DFT results

HISS+SOC gives the (11-20) face of SrZnGa (space group #194) (4.5 Å thick film) (remark: doubtful: it includes the strain energy of another functional's geometry) an E_surf of 0.81 J m-2.